Computed values

When Mg substituting for Si in quartz (SiO₂) in No. 154 (charge -1, spin 1/2, about C1 symmetry, nucleus: Si with 4 O at 1.56 to 1.64 Å, 3.65 Å from the atom with the most spin) is calculated with r2SCAN on HSE06 geometries (remark: HSE06, which gave the structure, may spread the hole too far; the isotropic part lacks core polarization), the isotropic ²⁹Si hyperfine parameter A_iso is 2.96 MHz and the anisotropic ²⁹Si hyperfine constant b (A∥ = a + 2b) is -0.25 MHz.
We ran HISS on a regular Si-Si bond with added F near the interface of nitrided SiO2 on Si(001) (in the silicon, 1.2 Å away from interface 1) (remark: one site in one model; shallow levels aren't counted; the defect moves or rebonds away from this site) and found that its ground-state charge state in the p-type limit (EF at the Si VBM) is 1 e and its stable charge state at the Si CBM is -1 e.
We ran DLPNO-CCSD(T)/CBS//B3LYP-D4 plus ωB97M-V/SMD solvation on the aqueous reaction GeH₃-OH + HCl (Ge-O bond cleavage) (reactants plus 3 explicit H2O, preformed etchant complex conc. 1 M, associative mechanism) (remark: this method missed its lab check) and found that its reactant-complex free energy at 25 °C, referenced to the free reactants is 8.0 kJ/mol, its free energy of TS1 with respect to the isolated reactants at 25 °C (Ge–Cl formation with 2 H transfers) is 32.1 kJ/mol, its Gibbs free energy change for forming the intermediate adduct from the separated reactants at 25 °C is -5.4 kJ/mol and its ΔGPC relative to isolated reactants (T = 25 °C) is -9.5 kJ/mol.
We ran r²SCAN on C in place of Si at the (131) twin boundary in C54-phase TiSi₂ (solute density 1.37 per nm², axis labels chosen so that a < b < c) and found that its min. C-Si interatomic distance, d_min is 1.80 angstrom, its min. C-Ti interatomic distance, d_min is 2.17 angstrom, its carbon solute charge by Bader partitioning is -2.53 e and its solute-induced expansion normal to the boundary (relative to the clean boundary) is 0.02 angstrom.
We ran harmonic transition-state theory on optB88-vdW//rev-vdW-DF2 on the reaction Ru(chd)* → Ru* + chd* on Ru(10-11) (chd: 1,3-cyclohexadiene) (remark: the same calculation in rev-vdW-DF2 missed its lab check on barriers; DFT didn't follow the whole path) and found that its log10 kf(200 °C) in s⁻¹ is -0.3, its log10 kf(300 °C) in s⁻¹ is 2.0, its log10 kf(400 °C) in s⁻¹ is 3.6 and its log10 of the reverse rate constant in s⁻¹ at 300 °C, per site at unit coverages is 1.7.
We ran LAK on r2SCAN geometries on an O vacancy (charge +1; the missing O was bonded to 1 In, 1 Ga and 1 Zn; nearest metals Ga at 1.6 Å, Zn at 1.8 Å, In at 2.0 Å, Zn at 3.4 Å and In at 3.4 Å) in InGaZnO₄ quenched into the amorphous state at 3 K ps⁻¹ (remark: not checked against measurements; a learned potential made the glass; this form is never the stable one in HSE06) and found that its rms width of the whole ESR spectrum from In, Ga and H hyperfine coupling is 243.3 mT, its RMS field spread σB of the whole In, Ga and H EPR hyperfine pattern about its center of gravity (largest single-nucleus contribution excluded) is 28.9 mT and its unpaired-spin participation ratio relative to the cell size (about 170 atoms) is 0.054.
We ran r2SCAN ΔSCF on HSE06 geometries on an O atom (bonded to 3 Zr at 2.06 to 2.11 Å; 5.9 Å into the monoclinic ZrO2 from the interface) in a stack of m-ZrO₂(001) on a-SiO₂ (remark: atoms' shifts narrowly missed their lab check; one small model of the interface) and found that its O 1s CLS vs. the average BE in the m-ZrO₂ interior is -0.20 eV.
When the reaction C4H10O3P* + H2O → BuPO3H2 + OH* at a full inhibitor layer of butylphosphonic acid (bound by BuPO3H2 + OH* → PC4H10O3* + H2O; 3.3 per nm²) on amorphous HfO₂ with 6.7×10¹⁴ OH/cm² (1.19 nm² surface unit cell) is calculated with rev-vdW-DF2//r2SCAN+rVV10 (remark: r2SCAN+rVV10 missed its lab check on layers' densities and losses; one patch of a glass that a learned potential made), the E(adsorbed products) − E(separated reactants) is 0.00 eV, the overall reaction energy, separated reactants to separated products is 1.96 eV and the by-product desorption energy is 1.96 eV.
When an extra Sr atom in fluorosilicate glass (SiOF) with 7% F (charge +1, mean over cells' lowest sites) is calculated with r²SCAN (remark: the glass is a bond-switching model), the Bader charge of Sr is 1.30 e and the net magnetic moment (spin) is 1 Bohr magnetons.
When CH₃CC* dissociation to CH₂CC* + H* at the (0001) surface of cobalt is calculated with rev-vdW-DF2 (remark: this method missed its lab check), the activation energy from the adsorbed reactant is 0.72 eV.
We ran r2SCAN+rVV10 on the reaction Co* + 2 Cl* + NH3(g) → Co vacancy + CoCl2(NH3)(g) at a top Co atom (originally bonded to 5 Cl) on CoCl₂(101̄4) facet (surface unit cell of 1.49 nm²) (remark: not checked against measurements) and found that its overall ΔE per removed atom is 1.61 eV.
When Cu(dmap)2 adsorbed on Al-terminated θ-CuAl2(001) precovered with 5.5 CH3 per nm² (1.83 nm² cell, dmap: 1-dimethylamino-2-propoxide) is calculated with optB88-vdW//rev-vdW-DF2 (remark: the same calculation in rev-vdW-DF2 missed its lab check on clean surfaces; the surface itself rearranges; the layer rearranges into a higher form than its reference, and a lower one may exist; it binds differently on the clean surface), the change in adsorption energy relative to the clean surface (positive = weaker binding) is 0.88 eV.
When an O atom (bonded to 3 Ga; 3.52 Å from the defect) (the higher in shift of 2 such) at an O vacancy (charge +2; the missing O was bonded to 3 Ga; nearest metals Ga at 1.9 Å, Ga at 2.0 Å, Ga at 2.1 Å, Ga at 2.7 Å and Ga at 2.9 Å) in amorphous-phase Ga₂O₃ is calculated with r²SCAN (remark: not checked against measurements; a learned potential made the glass; without the cell's charged background, about 0.2 eV higher per unit of positive charge; with the core hole its sign may differ), the initial-state O 1s core-level binding energy shift relative to the O average in the defect-free film is 0.21 eV and the O 1s binding energy shift in the initial-state approximation, relative to the same atom without the defect is 0.01 eV.
We ran harmonic transition-state theory on r2SCAN+rVV10//rev-vdW-DF2 on the surface reaction SiH₂I_ads → SiH₂_ads + I_ads on tetragonal MoSi₂(110) terminated by both Mo and Si atoms (remark: the same calculation in rev-vdW-DF2 missed its lab check on barriers) and found that its log10 kf(200 °C) in s⁻¹ is 9.7, its log10 kf(300 °C) in s⁻¹ is 10.3, its log10 kf(400 °C) in s⁻¹ is 10.7 and its log10 of the reverse rate constant in s⁻¹ at 300 °C, per site at unit coverages is 5.8.
We ran r²SCAN on hexagonal Lu₅NiPb₃ in No. 193 (r2SCAN-relaxed structure) and found that its ballistic-limit conductance per cross-sectional area, current crossing the (0001) plane is 0.403 ×10¹⁵ S/m², its ballistic-limit conductance per cross-sectional area, current crossing the (101̄0) plane is 0.271 ×10¹⁵ S/m², its ballistic-limit conductance per cross-sectional area, current crossing the (112̄0) plane is 0.269 ×10¹⁵ S/m² and its ballistic-limit conductance per cross-sectional area, current crossing the (101̄1) plane is 0.352 ×10¹⁵ S/m².
We ran rev-vdW-DF2 on cyclo[C(CH₂CH₃)(SiCl₃)CHCHCHCH] on the Ni termination of δ-Ni₂Si(100) (cell axes b < a < c) and found that its shortest adsorbate-to-substrate C–Ni bond distance is 2.08 angstrom, its maximum C–C bond distance in the adsorbate is 1.53 angstrom, its internal C-Si bond length of the adsorbate is 1.94 angstrom and its internal Si-Cl bond length of the adsorbate is 2.06 angstrom.
We ran DD-RSH-CAM on interstitial Cr in ZrO2 in P42/nmc (remark: a lower state may be missing; less sure for a partly filled d or f shell; an unsure finite-size correction; this method missed its lab check) and found that its transition level (4+/5+) above Ev is 1.64 eV and its transition level (4+/5+) below Ec is 5.03 eV.
We ran r²SCAN on an In atom (bonded to 6 O; 3.59 Å from the defect) at an O vacancy holding two H (charge 0; as two H on metals; the missing O was bonded to 1 In, 1 Ga and 1 Zn; nearest metals Zn at 1.9 Å, Ga at 1.9 Å, In at 2.3 Å, Zn at 3.4 Å and Zn at 3.5 Å) in amorphous In-Ga-Zn oxide (In:Ga:Zn = 5:1:6) (remark: such values missed their lab check, which had only other elements; a learned potential made the glass) and found that its C_Q(¹¹⁵In) is -298 MHz and its electric field gradient asymmetry parameter is 0.70.
When a same-side S divacancy in free-standing single-layer 1T-HfS₂ is calculated with rev-vdW-DF2 (remark: depends on the cell's size; not checked against measurements), the association energy (energy cost of separating the pair) for neutral defects is -0.23 eV.
When initially bare β-Si3N4(10-10), after replacing 0.8 N per nm² by 3 Cl each (1.32 nm² cell) is calculated with RPBE//r2SCAN+rVV10 (remark: a rebuilt layer, which a real surface needn't reach), the modification-induced vacuum level shift, measured against the potential deep inside the slab is 0.00 eV.
We ran HSE on t-phase ZrO₂ (space group P42/nmc) with 3.12 cation% Sr and 6.25 cation% Ta (zero stress, one Zr₂₉Ta₂SrO₆₄ special quasirandom structure (SQS)) (remark: not checked against measurements; the tetragonal cell is distorted, and is tetragonal only on average) and found that its computed band gap (counting any defect levels) is 5.4 eV.
When the H₃O⁺-assisted cleavage of the Si–N bond of Si(NH₂)₃-NHSiH₃ (a Si3N4 model cluster) by H₃PO₄ in water (reactants plus 3 explicit H2O, preformed etchant complex conc. 1 M, associative mechanism) is calculated with r2SCAN-D4/SMD//B3LYP-D4 (remark: this method missed its lab check; probably overstates the barrier, as another protonated group would leave first; ωB97M-V's Si-N barriers are far below those from measured etch rates), the Gibbs energy of activation at 25 °C taken as the largest increase from the reactants or any preceding minimum is 40.1 kJ/mol and the base-10 logarithm of the per-bond Eyring rate in s⁻¹ at 25 °C and a pre-associated etchant concentration of 1 mol L⁻¹ is 5.8.
When the reaction Ti(N(CH3)2)4* → Ti(N(CH3)2)3* + N(CH3)2* on Al-terminated γ-TiAl(110) is calculated with r2SCAN+rVV10//rev-vdW-DF2 (remark: this method puts whole depositions too far uphill; the slab's lower magnetic state isn't used), the energy of reaction with all species adsorbed separately is -1.34 eV.
When a substitutional W impurity in cubic Ni in No. 225 is calculated with RPBE, the site-projected magnetic moment at the solute, μ_solute is -0.2 Bohr magnetons and the total magnetization change on defect formation is -4.7 Bohr magnetons.